| Formula | Space group | Case | Method | Remark | Result |
|---|---|---|---|---|---|
| ZB gallium(III) arsenide | - | arsenic-zinc pair (As$_{Ga}$–Zn$_{Ga}$), in its lowest form at each charge | DD-r²SCAN | - | lowest eigenvalue of the elastic dipole tensor in charge state -1, with the Fermi level at the VBM (positive for lattice expansion) 1.9 eV; elastic dipole tensor, middle principal component, q = -1, E$_{F}$ at VBM, positive if the defect expands the lattice 5.8 eV; largest elastic dipole eigenvalue at charge -1, Fermi energy at the valence-band maximum (positive if the lattice expands) 6.3 eV |
| cubic scandia | Ia$\bar{3}$ | diffusion of interstitial manganese, path: the lowest for long-range travel, charge +3 | GGA-PBEsol | not checked against measurements | migration energy ΔE$_{m}$ 0.86 eV |
| α-aluminum oxide | R$\bar{3}$c | magnesium-magnesium pair (Mg$_{Al}$–Mg$_{Al}$), charge -1, spin 1/2, about C1 symmetry, nucleus: O with 2 Al at 1.83 to 1.95 Å and 2 Mg at 2.02 to 2.29 Å, with the most spin | r²SCAN on HSE06 geometries | - | ¹⁷O C$_{Q}$ -11.0 MHz; Voronoi spin population of the atom 0.626 electrons |
| hydrogen adatom on Si-terminated NbSi$_{2}$(10$\bar{1}$2) bearing 9.8 preadsorbed Si atoms per square nanometre | - | 1.53 nm² cell | rev-vdW-DF2 | - | shortest H–Si bond length between adsorbate and surface 1.50 angstrom |